- Al7N8Sc (space group Cm), substitutional barium impurity at the scandium site (Ba_Sc), ordered phase of the alloy: DFT (r2SCAN) shortest Ba–N separation, defect charge -1 2.36 Å, off-center distance of the Ba dopant, charge state -1 0.21 Å